Computed values

| compound | system | method | remark | thermodynamic threshold (T = 0 K) [eV] |
|---|---|---|---|---|
| gas-phase dissociative electron attachment e⁻ + BMe2(Me-amd) → BMe2 + Me-amd⁻ | Me-amd: N,N'-dimethylacetamidinato | PBE0-D3(BJ)//ωB97X-D3(BJ) | not checked against measurements | 3.45 |